Computed values

r2SCAN+rVV10 gives NbAsSe3 in Pnma, no. 62 a ΔEf of -0.56 eV/atom.